DFT results

When the (101) surface of tetragonal scheelite BiVO4 (I41/a) is calculated with r2SCAN+rVV10, the surface energy per unit area is 0.64 J/m^2. When tetragonal BaZn₂N₂ (I4₁/amd, no. 141) (temperature: 600, bands: hse06, carriers: holes, doping: 19) is calculated with perturbation theory (r2SCAN), the high-frequency dielectric constant ε∞ used in the AMSET calculation is 5.9. When B21O24N5 (C2) is calculated with r2SCAN, quasi-harmonic to first order (remark: relaxed again to a c axis 7% shorter than its try's), the mean linear thermal expansion coefficient at room temperature from r2SCAN is -1.8 ppm/°C, the mean linear CTE (300–1000 K, r2SCAN) is 0.6 ppm/°C, the mode-averaged Grüneisen parameter at room temperature calculated with the r²SCAN functional is -0.01 and the (∂P/∂T)_V at room temperature (r2SCAN) is -0.01 MPa/K. We ran r2SCAN on a (105)-oriented tetragonal Na₇Ca₂Pd surface (P4/mmm, no. 123) and found that its surface energy per unit area is 0.34 J/m^2.